* ordered Sc0.5Al0.5N (I4_1/amd): SevenNet-0+D3(BJ) (machine-learned potential) formation enthalpy -1.68 eV atom⁻¹
* Ga2AlInO6 (Pm), 2 + 2 superlattice: SevenNet-l3i5 (machine-learned potential) formation enthalpy -2.00 eV atom⁻¹
* ordered Cd0.25Mg0.25Zn0.5S (P3m1): revPBE formation enthalpy -0.90 eV atom⁻¹
* ordered GaSb0.75As0.25 (Cm): LDA formation enthalpy -0.16 eV atom⁻¹
* Ba2TaSnO6 (Fm-3m), 1 + 1 superlattice: PBE (remark: doubtful: it includes the strain energy of another functional's geometry) formation enthalpy -2.63 eV atom⁻¹
* Ti3Ta3BSi2 (P-62m), 1 + 1 superlattice: LDA (remark: doubtful: it includes the strain energy of another functional's geometry) formation enthalpy -0.57 eV atom⁻¹
* AlGaAsSb (Pm), 2 + 2 superlattice: LDA formation enthalpy -0.22 eV atom⁻¹
* PdNiGe2 (P2_1/m), 1 + 1 superlattice: vdW-DF-cx formation enthalpy -0.41 eV atom⁻¹
* ordered In0.5Al0.25Ga0.25Sb0.5As0.5 (Pm), 1 + 1 superlattice: optB88-vdW (remark: doubtful: it includes the strain energy of another functional's geometry) formation enthalpy -0.22 eV atom⁻¹
* ZrHfCN (P-6m2), 4 + 4 superlattice: PBE formation enthalpy -1.22 eV atom⁻¹
* ordered Sc0.5In0.5BN2 (P3m1), 1 + 1 superlattice: PBE (remark: doubtful: it includes the strain energy of another functional's geometry) formation enthalpy -0.25 eV atom⁻¹
* NiFeMn (I4mm): PET-OMat-S (machine-learned potential) (remark: not the ground state) formation enthalpy 0.02 eV atom⁻¹